Computed values

* N_O defect in amorphous InGaZnO$_{4}$ with a low mass density of 4.75 g cm⁻³, averaged across sites: hybrid DFT (HSE06) (remark: a learned potential made the glass; not checked against measurements, and a related check on crystals missed; the sites that gave a value needn't be typical) reaction energy of filling the O vacancy (negative if favourable) (from ½N2, charge +2 when empty and -1 when filled, Fermi level at the conduction band minimum) -0.41 eV
* dehydrated amorphous SiO$_{2}$ with strained, exposed Si sites and 1.4 free OH/nm², reacted C2H4 (inserted into a surface Si-O bond), θ = 0.69 nm⁻²: r2SCAN on r2SCAN+rVV10 geometries (remark: one small patch, and a learned potential made the glass; the surface is metastable, as it has a lower form; other products may be lower) shift of the vacuum level by the adsorbate (relative to the adsorbate-free surface) -0.39 eV